the gas-phase reaction ZnCl(O2CH) → ZnHCl + CO2 | transition-state theory on r2SCAN-D4//PBE0-D3(BJ) (remark: not checked against measurements) | log10[k∞(200 °C)/s⁻¹]: -1.1 | log10[k∞(300 °C)/s⁻¹]: 1.5 | log10[k∞(400 °C)/s⁻¹]: 3.3
gas-phase reaction Hf(NiPr2)4 → Hf(NHiPr)(NiPr2)3 + propene | transition-state theory on r2SCAN-D4//PBE0-D3(BJ) (remark: not checked against measurements) | log10[k∞(200 °C)/s⁻¹]: -16.6 | log10[k∞(300 °C)/s⁻¹]: -11.4 | log10[k∞(400 °C)/s⁻¹]: -7.8
gas-phase reaction ZrEtCl3 → ZrHCl3 + C2H4 | transition-state theory on PBE0-D3(BJ) (remark: not checked against measurements; the saddle lies below the separated products) | log10[k∞(200 °C)/s⁻¹]: -1.7 | log10[k∞(300 °C)/s⁻¹]: 0.8 | log10[k∞(400 °C)/s⁻¹]: 2.6
gas-phase reaction GaH2(NMe2) → GaH + HNMe2 | transition-state theory on CCSD(T)//PBE0-D3(BJ) (remark: not checked against measurements) | log10[k∞(200 °C)/s⁻¹]: -13.0 | log10[k∞(300 °C)/s⁻¹]: -8.3 | log10[k∞(400 °C)/s⁻¹]: -5.0
the gas-phase reaction Ti(NiPr2)4 → Ti(NHiPr)(NiPr2)3 + propene | transition-state theory on PBE0-D3(BJ) (remark: not checked against measurements) | log10[k∞(200 °C)/s⁻¹]: -16.7 | log10[k∞(300 °C)/s⁻¹]: -11.4 | log10[k∞(400 °C)/s⁻¹]: -7.6
the gas-phase reaction AlH2(NEt2) → AlH2(NHEt) + C2H4 | transition-state theory on CCSD(T)//PBE0-D3(BJ) (remark: not checked against measurements) | log10[k∞(200 °C)/s⁻¹]: -21.3 | log10[k∞(300 °C)/s⁻¹]: -15.1 | log10[k∞(400 °C)/s⁻¹]: -10.8
gas-phase reaction SnMe3(OtBu) → SnMe3(OH) + Me2C=CH2 | transition-state theory on PBE0-D3(BJ) (remark: not checked against measurements) | log10[k∞(200 °C)/s⁻¹]: -13.0 | log10[k∞(300 °C)/s⁻¹]: -8.3 | log10[k∞(400 °C)/s⁻¹]: -5.0
gas-phase reaction SnH3(NEt2) → SnH3(NHEt) + C2H4 | transition-state theory on ωB97M(2)//PBE0-D3(BJ) (remark: not checked against measurements) | log10[k∞(200 °C)/s⁻¹]: -15.8 | log10[k∞(300 °C)/s⁻¹]: -10.7 | log10[k∞(400 °C)/s⁻¹]: -7.1
the gas-phase reaction BCl2(OMe) → BHCl2 + HCHO | transition-state theory on ωB97M(2)//PBE0-D3(BJ) (remark: not checked against measurements) | log10[k∞(200 °C)/s⁻¹]: -18.2 | log10[k∞(300 °C)/s⁻¹]: -12.7 | log10[k∞(400 °C)/s⁻¹]: -8.8
gas-phase reaction TaF4(NiPr2) → TaHF4 + iPrN=CMe2 | transition-state theory on CCSD(T)//PBE0-D3(BJ) (remark: not checked against measurements; the saddle lies below the separated products) | log10[k∞(200 °C)/s⁻¹]: -6.5 | log10[k∞(300 °C)/s⁻¹]: -3.0 | log10[k∞(400 °C)/s⁻¹]: -0.6
gas-phase reaction Ta(NtBu)(OiPr)3 → Ta(NtBu)H(OiPr)2 + Me2CO | transition-state theory on PBE0-D3(BJ) (remark: not checked against measurements; the saddle lies below the separated products) | log10[k∞(200 °C)/s⁻¹]: -7.6 | log10[k∞(300 °C)/s⁻¹]: -3.8 | log10[k∞(400 °C)/s⁻¹]: -1.2
the gas-phase reaction BMe2(OEt) → BMe2(OH) + C2H4 | transition-state theory on r2SCAN-D4//PBE0-D3(BJ) (remark: not checked against measurements) | log10[k∞(200 °C)/s⁻¹]: -13.7 | log10[k∞(300 °C)/s⁻¹]: -8.9 | log10[k∞(400 °C)/s⁻¹]: -5.5
gas-phase reaction Si(NHMe)(OMe)3 → SiH(OMe)3 + HN=CH2 | transition-state theory on PBE0-D3(BJ) (remark: not checked against measurements) | log10[k∞(200 °C)/s⁻¹]: -24.0 | log10[k∞(300 °C)/s⁻¹]: -17.6 | log10[k∞(400 °C)/s⁻¹]: -13.1
gas-phase reaction W(NMe2)5 → WH(NMe2)4 + MeN=CH2 | transition-state theory on ωB97M-V//PBE0-D3(BJ) (remark: not checked against measurements; the saddle lies below the separated products) | log10[k∞(200 °C)/s⁻¹]: -0.5 | log10[k∞(300 °C)/s⁻¹]: 2.0 | log10[k∞(400 °C)/s⁻¹]: 3.8
the gas-phase reaction SnCl3(NHEt) → SnHCl3 + HN=CHMe | transition-state theory on ωB97M-V//PBE0-D3(BJ) (remark: not checked against measurements) | log10[k∞(200 °C)/s⁻¹]: -12.1 | log10[k∞(300 °C)/s⁻¹]: -7.7 | log10[k∞(400 °C)/s⁻¹]: -4.5
gas-phase reaction AsH2(OiPr) → AsH + iPrOH | transition-state theory on ωB97M(2)//PBE0-D3(BJ) (remark: not checked against measurements; the products need a change of spin) | log10[k∞(200 °C)/s⁻¹]: -9.9 | log10[k∞(300 °C)/s⁻¹]: -5.8 | log10[k∞(400 °C)/s⁻¹]: -3.0
gas-phase reaction W(OiPr)5 → WH(OiPr)4 + Me2CO | transition-state theory on ωB97M-V//PBE0-D3(BJ) (remark: not checked against measurements; the saddle lies below the separated products) | log10[k∞(200 °C)/s⁻¹]: -4.0 | log10[k∞(300 °C)/s⁻¹]: -1.0 | log10[k∞(400 °C)/s⁻¹]: 1.1
gas-phase reaction SiCl3(NHMe) → SiHCl3 + HN=CH2 | transition-state theory on CCSD(T)//PBE0-D3(BJ) (remark: not checked against measurements) | log10[k∞(200 °C)/s⁻¹]: -25.3 | log10[k∞(300 °C)/s⁻¹]: -18.6 | log10[k∞(400 °C)/s⁻¹]: -14.0
the gas-phase reaction Ga(NMe2)3 → GaH(NMe2)2 + MeN=CH2 | transition-state theory on ωB97M-V//PBE0-D3(BJ) (remark: not checked against measurements) | log10[k∞(200 °C)/s⁻¹]: -7.7 | log10[k∞(300 °C)/s⁻¹]: -4.0 | log10[k∞(400 °C)/s⁻¹]: -1.4
the gas-phase reaction Ca(OiPr)2 → CaH(OiPr) + Me2CO | transition-state theory on r2SCAN-D4//ωB97M-V (remark: not checked against measurements; the saddle lies below the separated products) | log10[k∞(200 °C)/s⁻¹]: -4.5 | log10[k∞(300 °C)/s⁻¹]: -0.3 | log10[k∞(400 °C)/s⁻¹]: 2.6
the gas-phase reaction AlMe2(NMe2) → AlHMe2 + MeN=CH2 | transition-state theory on ωB97M(2)//PBE0-D3(BJ) (remark: not checked against measurements; the saddle lies below the separated products) | log10[k∞(200 °C)/s⁻¹]: -5.5 | log10[k∞(300 °C)/s⁻¹]: -2.2 | log10[k∞(400 °C)/s⁻¹]: 0.2
the gas-phase reaction W(NEtMe)5 → WH(NEtMe)4 + MeN=CHMe | transition-state theory on r2SCAN-D4//PBE0-D3(BJ) (remark: not checked against measurements; the saddle lies below the separated products) | log10[k∞(200 °C)/s⁻¹]: 1.0 | log10[k∞(300 °C)/s⁻¹]: 3.1 | log10[k∞(400 °C)/s⁻¹]: 4.6
gas-phase reaction ZnH(NiPr2) → ZnH(NHiPr) + propene | transition-state theory on r2SCAN-D4//PBE0-D3(BJ) (remark: not checked against measurements) | log10[k∞(200 °C)/s⁻¹]: -14.8 | log10[k∞(300 °C)/s⁻¹]: -9.9 | log10[k∞(400 °C)/s⁻¹]: -6.4
gas-phase reaction Si(tBu)(NMe2)3 → SiH(NMe2)3 + Me2C=CH2 | transition-state theory on ωB97M-V//PBE0-D3(BJ) (remark: not checked against measurements) | log10[k∞(200 °C)/s⁻¹]: -27.4 | log10[k∞(300 °C)/s⁻¹]: -20.5 | log10[k∞(400 °C)/s⁻¹]: -15.6
gas-phase reaction CaEt2 → CaHEt + C2H4 | transition-state theory on ωB97M(2)//PBE0-D3(BJ) (remark: not checked against measurements; the saddle lies below the separated products) | log10[k∞(200 °C)/s⁻¹]: 4.4 | log10[k∞(300 °C)/s⁻¹]: 6.0 | log10[k∞(400 °C)/s⁻¹]: 7.1
gas-phase reaction Sc(NMe2)3 → ScH(NMe2)2 + MeN=CH2 | transition-state theory on CCSD(T)//PBE0-D3(BJ) (remark: not checked against measurements; the saddle lies below the separated products) | log10[k∞(200 °C)/s⁻¹]: -2.6 | log10[k∞(300 °C)/s⁻¹]: 1.2 | log10[k∞(400 °C)/s⁻¹]: 3.9
the gas-phase reaction BiH2Ph → BiH + C6H6 | transition-state theory on ωB97M-V//PBE0-D3(BJ) (remark: not checked against measurements; the products need a change of spin) | log10[k∞(200 °C)/s⁻¹]: -1.2 | log10[k∞(300 °C)/s⁻¹]: 1.3 | log10[k∞(400 °C)/s⁻¹]: 3.1
the gas-phase reaction Ti(NHEt)(NMe2)3 → Ti(NH2)(NMe2)3 + C2H4 | transition-state theory on CCSD(T)//PBE0-D3(BJ) (remark: not checked against measurements) | log10[k∞(200 °C)/s⁻¹]: -17.2 | log10[k∞(300 °C)/s⁻¹]: -11.9 | log10[k∞(400 °C)/s⁻¹]: -8.2
gas-phase reaction TeH(NEtMe) → TeH(NHMe) + C2H4 | transition-state theory on ωB97M(2)//PBE0-D3(BJ) (remark: not checked against measurements) | log10[k∞(200 °C)/s⁻¹]: -16.8 | log10[k∞(300 °C)/s⁻¹]: -11.5 | log10[k∞(400 °C)/s⁻¹]: -7.8
gas-phase reaction TaF4(OEt) → TaF4(OH) + C2H4 | transition-state theory on PBE0-D3(BJ) (remark: not checked against measurements) | log10[k∞(200 °C)/s⁻¹]: -11.3 | log10[k∞(300 °C)/s⁻¹]: -7.0 | log10[k∞(400 °C)/s⁻¹]: -3.9
gas-phase reaction SiH2(NMe2)2 → SiH(NMe2) + HNMe2 | transition-state theory on PBE0-D3(BJ) (remark: not checked against measurements) | log10[k∞(200 °C)/s⁻¹]: -16.5 | log10[k∞(300 °C)/s⁻¹]: -11.2 | log10[k∞(400 °C)/s⁻¹]: -7.5
the gas-phase reaction GeH4 → GeH2 + H2 | transition-state theory on ωB97M(2)//PBE0-D3(BJ) (remark: not checked against measurements) | log10[k∞(200 °C)/s⁻¹]: -9.8 | log10[k∞(300 °C)/s⁻¹]: -5.5 | log10[k∞(400 °C)/s⁻¹]: -2.5